* amorphous multicomponent oxide with In, Ga and Zn cations in a mole ratio of 5:1:6, Zn atom (neighbours O at 1.89, 1.96 and 2.06 Å; H at 1.63 Å; nearest metal Zn at 2.79 Å; 1.63 Å from the defect) at interstitial H (charge 0; as H on metal; nearest metals Zn at 1.6 Å, Zn at 1.8 Å, Zn at 2.4 Å, Zn at 3.2 Å and Zn at 3.3 Å): r2SCAN (remark: a learned potential made the glass; the structure isn't a minimum in HSE06; the isotropic part lacks core polarization; this form is never the stable one in HSE06) a_iso(⁶⁷Zn) 27.5 MHz, ⁶⁷Zn hyperfine principal value (smallest in magnitude) 18.7 MHz, intermediate-magnitude principal value of the ⁶⁷Zn hyperfine tensor 22.7 MHz, principal ⁶⁷Zn HFCC (largest in magnitude) 41.2 MHz
* gas-phase reaction HN(CH3)2 + Si(OH)3(Si(OH)3) → SiH(OH)3 + Si(OH)3(N(CH3)2), second reactant: a molecular model of an oxygen vacancy, which is an Si-Si bond; surface modeled: silica: r2SCAN-D4//ωB97X-D3(BJ) (remark: not checked against measurements) singlet TS enthalpy at 298 K with respect to the isolated reactants (step 2 of 2) 6.6 kJ/mol
* the transition state of the gas-phase oxidative addition Rh(MeCp) + SiH2Cl2 → Rh(SiH2Cl)(MeCp)Cl, singlet path, step 2 of 2: ωB97X-D3(BJ) absolute value of the imaginary frequency 103 1/cm, additional inter-reactant Rh–Cl bond distance 2.47 Å, MBO of the extra Rh–Cl bond between the two reactants 0.42, Σq_Hirshfeld (atoms of reactant 1) 0.19 e
* aminated monoclinic-phase HfO2(001) whose surface holds 3.8 bridging NH2 and 3.8 bridging OH per nm², etch step *Hf + *OH + HF(g) + NH3(g) → *Hf-F + H2O(g) + NH3(g) (HF turning OH into H2O, with NH3 as the proton's relay), periodic surface cell, 1.06 nm² in area: ωB97M-V//r2SCAN+rVV10 (remark: not checked against measurements; other bonds change too; the barrier may be largely the molecule's release from another site; the surface is metastable, as it has a lower form) reverse reaction barrier with the products still adsorbed 0.79 eV, maximum energy climb along the path through desorption, from any state to a later one 1.57 eV
* indium zinc oxide (amorphous, 1 In per 2 Zn), O atom (neighbours Zn at 1.95 Å (which has 4 O), In at 2.04 Å (5 O), In at 2.05 Å (4 O); 5.42 Å from the defect) at an O vacancy holding one H (charge 0; as H on metal; the missing O was bonded to 1 In and 2 Zn; nearest metals Zn at 1.8 Å, Zn at 2.0 Å, In at 2.1 Å, In at 3.2 Å and Zn at 3.3 Å): r2SCAN (remark: not checked against measurements; a learned potential made the glass; it may ionize in a larger cell; this form is never the stable one in HSE06) ¹⁷O a_iso -66.4 MHz, ¹⁷O hyperfine tensor eigenvalue closest to zero -56.0 MHz, ¹⁷O hyperfine coupling Ayy (intermediate-magnitude principal value) -56.2 MHz, largest-magnitude principal value of the ¹⁷O hyperfine tensor -87.1 MHz
* HfO2 (polar orthorhombic Pca2₁) doped with Mg on 3.12% of the cation sublattice and charge-balanced by vacancies on 1.56% of O sites, (111) film, -1% biaxial strain, Hf31MgO63 SQS cell, single domain, axis 1 = long axis, axis 3 ∥ P (fluorite reference): LDA (remark: not checked against measurements) piezoelectric stress constant e33 -1.51 C m⁻², piezoelectric stress constant e31 -1.01 C m⁻², piezoelectric stress constant e32 -1.34 C m⁻², piezoelectric stress constant e15 -0.13 C m⁻², piezoelectric stress constant e24 0.69 C m⁻²
* an O vacancy near the interface of SiO2 on the polar faces of 4H-SiC, 2.5 Å into the amorphous SiO2 from interface 2, the C face, (000-1), of 4H-SiC against SiO2, at a site bonded to 2 Si: HSE06 (remark: one site in one model; this method missed its lab check; includes rebonding) mass-weighted displacement ΔQ between charge states +2 and 0 13.6 amu^½ Å
* LuCl2⁻ + Cl dissociation channel of electron attachment to an isolated LuCl3 molecule: r2SCAN-D4//ωB97X-D3(BJ) (remark: not checked against measurements) thermochemical threshold at 0 K 3.76 eV
* unsupported w-ZnO(10-10) film (P6_3mc, 6 cation layers), without adsorbed species: r2SCAN+rVV10 (remark: not checked against measurements) surface stress f along the 3.23 Å cell axis (f > 0 for tension) -1.49 N/m, in-plane surface stress normal to the 3.23 Å lattice vector (positive = tensile) -1.17 N/m, magnitude of the shear component of the surface stress along the 3.23 Å axis 0.00 N/m
* silicon-doped rocksalt GaN, dopant site fraction 18.8%, compensating cation-vacancy site fraction 6.25%, 0 GPa, Ga36Si9N48 quasirandom supercell, single configuration: r2SCAN (remark: the same calculation in HSE06 missed its lab check) calculated VBM–CBM gap (counting any defect levels) 1.84 eV
* tetragonal rutile tin dioxide, iron dopant on a tin site, charge -1, spin 5/2, about D2h symmetry, nucleus: O with 2 Sn at 2.04 Å and 1 Fe at 2.05 Å, 2.05 Å from the atom with the most spin, mean of 2 alike: DD-PBE0 on HSE06 geometries ¹⁷O A_iso -13.9 MHz, ¹⁷O axial hyperfine parameter b with A∥ = a + 2b -2.12 MHz, oxygen-17 quadrupole coupling constant (QCC) 6.10 MHz, ∫(ρ↑ − ρ↓) dV over the atom's Voronoi cell 0.085 electrons
* amorphous multicomponent oxide with In, Ga and Zn cations in a mole ratio of 1:2:1, O atom (of a hydroxyl; neighbours In at 2.12 Å (which has 6 O), In at 2.31 Å (6 O); H at 0.967 Å; 0.97 Å from the defect) at interstitial H (charge +1; as a hydroxyl; nearest metals In at 2.7 Å, Ga at 2.9 Å, In at 2.9 Å, Ga at 3.2 Å and Ga at 3.3 Å): r2SCAN (remark: such values missed their lab check; a learned potential made the glass; includes a lasting rearrangement of the glass) ¹⁷O QCC (C_Q) -6.56 MHz, electric field gradient asymmetry parameter 0.23
* pristine (010) facet of Pnma NiSi (smallest lattice constant b), C atom (in C4H10Al; bonded to 2 H, C and Al) of reacted AlEt3 (split into C4H10Al (on Ni) and C2H5 (on Si)), adsorption density 0.89 nm⁻²: PBEsol ΔSCF on r2SCAN+rVV10 geometries (remark: not checked against measurements; the thin slab distorts; the surface is metastable, as it has a lower form; other products may be lower) core-level C 1s binding-energy shift (relative to C bonded to 2 H, C and Al in gaseous AlEt3, after adding the adsorbate-free surface's work function) -0.96 eV
* clean AlN(10-10) surface, surface Al atom (bonded to 3 N, and to O of the adsorbate; level with the adsorbate-free surface's top heavy atom; Al-N 1.80 to 1.90 Å, Al-adsorbate O 1.86 Å) beside reacted acetic acid (split into C2H3O2 (on Al) and H (on N)), adsorption density 1.08 nm⁻²: HSE06 ΔSCF on r2SCAN+rVV10 geometries (remark: its lab check passed, but had no case like this; other products may be lower) ΔEB(Al 2p3/2) relative to the substrate line 0.45 eV
* O interstitial in amorphous In-Ga-Zn-O (In:Ga:Zn = 2:1:2), peroxide site, bond lengths at q = 0: O–Zn 1.94 and 1.95 Å on one end, O–Ga 1.90 Å and O–Zn 2.10 Å on the other: HSE06 (relaxed in HSE06) (remark: a learned potential made the glass; not checked against measurements, and a related check on crystals missed; one site in one model) effective U of the defect -1.15 eV
* CH2 on Al-terminated RuAl(100) with 7.4 preadsorbed CH3 per nm², slab area 1.07 × 10⁻¹⁴ cm² per cell: rev-vdW-DF2 smallest bond length between C of the adsorbate and Al of the surface 2.00 Å, smallest bond length between C of the adsorbate and Ru of the surface 2.45 Å, longest intra-adsorbate C-H bond length 1.11 Å
* Ru(PhEt)(chd) adsorbed on Ru(0001) precovered with 1.3 PhEt per nm², 1.59 nm² cell, PhEt: ethylbenzene, chd: 1,3-cyclohexadiene: optB88-vdW//rev-vdW-DF2 (remark: the same calculation in rev-vdW-DF2 missed its lab check on clean surfaces) adsorption energy, with more negative values meaning stronger binding -1.38 eV, ΔΔE_ads vs. clean surface (positive = weaker binding) 0.46 eV
* gas-phase dissociation EtOH⁺ → CH2OH + CH3⁺, parent molecule: ethanol: ωB97M-V//ωB97X-D3(BJ) (remark: not checked against measurements) ΔE of dissociation at 0 K 3.24 eV
* Al–Zr pair (neutral atoms, isolated), lowest electronic state found, head-on collision, vs. center-of-mass energy: scalar-relativistic Hartree-Fock (remark: not checked against measurements) closest-approach distance at 1 eV 2.102 Å, closest-approach distance at 3 eV 1.930 Å, closest-approach distance at 10 eV 1.626 Å, closest-approach distance at 30 eV 1.331 Å, closest-approach distance at 100 eV 1.023 Å, closest-approach distance at 300 eV 0.740 Å
* elementary step (CH3)3CN* + O* → CH3C(CH2)(CH3)N* + OH* on Mo(321): harmonic transition-state theory on optB88-vdW//rev-vdW-DF2 (remark: the same calculation in rev-vdW-DF2 missed its lab check on barriers) common logarithm of the rate constant of the forward reaction in s⁻¹ per site, at 200 °C and unit coverages -1.8, common logarithm of the rate constant of the forward reaction in s⁻¹ per site, at 300 °C and unit coverages 0.6, common logarithm of the rate constant of the forward reaction in s⁻¹ per site, at 400 °C and unit coverages 2.3, common logarithm of the rate constant of the back reaction in s⁻¹ per site, at 300 °C and unit coverages 2.2
* the asymmetric 38° grain boundary (-1 0 -2)/(-3 0 -1) in C54 TiSi2, with a the shortest axis and c the longest: r2SCAN (remark: not checked against measurements) grain-boundary energy γGB 1.33 J/m2
* a-InGaZnO4 (cooling rate 270 K/ps), O atom (bonded to 4 Zn; 2.83 Å from the defect) at an O vacancy holding one H (charge -1; as H on metal; the missing O was bonded to 1 In, 1 Ga and 2 Zn; nearest metals Ga at 1.9 Å, Zn at 2.1 Å, In at 2.3 Å, Ga at 2.4 Å and Zn at 2.5 Å): LAK on r2SCAN geometries (remark: such values missed their lab check; a learned potential made the glass; metals trap two of the electrons, and in HSE06 such forms are almost never as stable as charge +1) ¹⁷O QCC (C_Q) -1.82 MHz
* adsorbed aluminum cluster of 3 atoms on the clean W-terminated WC(0001) surface, lowest total energy among the structures sampled, no cluster-surface reaction: PBEsol (remark: the same calculation in r2SCAN+rVV10 missed its lab check) energy per atom to break the cluster up completely into isolated adatoms on the surface 0.87 eV, reaction energy for cluster(N) → cluster(N−1) + isolated adatom, all adsorbed 1.65 eV, E_form per atom (vs. bulk metal) -0.49 eV, mean adsorption energy per atom relative to free atoms (positive = exothermic) 4.30 eV
* cobalt (space group #194), decohesion at a (0001) layer of interstitial hydrogen atoms, H coverage 9.56 atoms nm⁻² or 1 per 2 primitive 1×1 cells, no net cell charge, cleavage through a 1.98 Å interlayer gap: PBEsol rigid decohesion energy at an opening of 0.25 Å 0.405 J/m2, rigid decohesion energy at an opening of 0.45 Å 1.023 J/m2, rigid decohesion energy at an opening of 0.5 Å 1.188 J/m2, rigid decohesion energy at an opening of 0.65 Å 1.676 J/m2, rigid decohesion energy at an opening of 0.9 Å 2.411 J/m2, rigid decohesion energy at an opening of 1.4 Å 3.405 J/m2
* S at the asymmetric 31° grain boundary (-5 -3 4)/(-3 2 1) in θ-CuAl2, lowest arrangement found, 3.63 solute atoms per nm²: LAK + Landauer transport (remark: the same calculation in r2SCAN missed its lab check on pure metals' clean boundaries; the solute changed the boundary's structure; a lower structure may exist) additional specific resistance due to the solute 0.554 fΩ m², area-normalized resistance 1.59 fΩ m², mean electron reflectivity seen from the (-5 -3 4) grain 60.2 %, mean electron reflectivity seen from the (-3 2 1) grain 59.0 %, ballistic Landauer conductance per unit area 0.3753 ×10¹⁵ S/m²
* shorted MIM capacitor with a wurtzite Al0.67Sc0.33N(0001) dielectric and Al(111) electrodes, 8 cation planes thick, ordered alloy with zigzag chains of the rarer cation, fcc Al strained to fit the film, abrupt single-domain model, with 1 N removed and 1 O added for each outermost cation at its top interface, polarized toward the top interface: RPBE on r2SCAN+rVV10 geometries (remark: not checked against measurements; an electrode reconstructed; carriers spilled into the film in r2SCAN+rVV10, so barriers and fields reflect a pinned band edge, not the interface; an electrode reconstructed in the reference capacitor) top-contact Schottky barrier for electrons minus that of the stoichiometric contact -1.44 eV
* clean TiN(100) surface, MoO2Cl2 adsorbed on a full inhibitor layer of trimethoxy(phenyl)silane (bound by SiPh(OMe)3 → SiC8H11O2* + CH3O*; 1.1 per nm²), 1.78 nm² of surface per supercell: transition-state theory on rev-vdW-DF2//r2SCAN+rVV10 (remark: not checked against measurements; its electronic state is in doubt; with estimated vibrations) activation energy for molecular desorption from the Arrhenius equation at 400 °C 4.38 eV, log10 k_des (k_des in s⁻¹) for desorption of the intact molecule at 250 °C -23.1, log10 k_des (k_des in s⁻¹) for desorption of the intact molecule at 400 °C -13.7, log10 k_des (k_des in s⁻¹) for desorption of the intact molecule at 550 °C -7.7
* gas-phase reaction PH2Ph → PH2 + Ph: PBE0-D3(BJ) (remark: not checked against measurements; a structure keeps a stray imaginary mode) ΔH_diss(298 K) of the bond 337.0 kJ/mol, entropy of reaction at 298 K and 1 bar 156 J/(mol K)
* [Zn(C2H3O2)(H2O)5]⁺(aq), octahedral, singlet, ligand bound by 1 carboxyl O; ligand, in any protonation state: acetate: ωB97M-V/SMD//B3LYP-D4 with no outer waters IAO charge on Zn 1.56 e, intrinsic atomic orbital charge on the acetate ligand -0.78 e, average intrinsic atomic orbital (IAO) charge per coordinated water molecule 0.04 e, maximum hydrogen IAO charge 0.434 e
* rhodium metal (space group #225), constant hydrostatic P = −2 GPa, tension ∥ [100], other σij relaxed, σ and ε referenced to the state under P alone: r2SCAN (remark: not checked against measurements; run without spin, though a magnetic state lies lower at the highest stress; approximate; only a few wavevectors were tested) critical true stress σc (phonon instability occurs first) 26.8 GPa, tensile ε_eng at instability onset 10.6 %
* wurtzite GaN (space group P63mc), Ni on Ga's site, net spin 3 μB at charge 0 and 2 μB at charge -1: r2SCAN (remark: from an extrapolated curve; such barriers missed their lab check, and real ones can be far lower) classical barrier to electron trapping by the defect in charge state 0, from configuration-coordinate curves 0.09 eV
* the reaction SiH2F2* → SiHF2* + H* on W(110): harmonic transition-state theory on optB88-vdW//rev-vdW-DF2 (remark: the same calculation in rev-vdW-DF2 missed its lab check on barriers; it probably has a faster way to split) log10 kf(200 °C) in s⁻¹ 12.3, log10 kf(300 °C) in s⁻¹ 12.4, log10 kf(400 °C) in s⁻¹ 12.5, common logarithm of the rate constant of the back reaction in s⁻¹ per site, at 300 °C and unit coverages 11.0, base-10 logarithm of the reactive sticking coefficient at 300 °C 0.0